crystal	symmetry	case	functional	result
Y₆ZnSe₅ (010)	C2/m, no. 12	d_slab = 18.2 Å	DFT-LDA	density of states within about 0.2 eV of the Fermi energy 0.411 states/eV per atom
BaIrGa₂ (101̄0)	P6₃/mmc, no. 194	d_slab = 11.1 Å	r2SCAN meta-GGA	density of states within about 0.2 eV of the Fermi energy 0.719 states/eV per atom
Sc₅SiSe₄	-	(100) slab, ~9 Å thick ({310} of the parent cubic lattice), outermost Se replaced by Te	SG4	density of states within about 0.2 eV of the Fermi energy 0.478 states/eV per atom
SmAu₂Si₂	I4/mmm, no. 139	-	HSE12s	density of states within about 0.2 eV of the Fermi energy 0.280 states/eV per atom; near-EF spin polarization 16.90 %; largest atomic spin magnetic moment 5.878 Bohr magnetons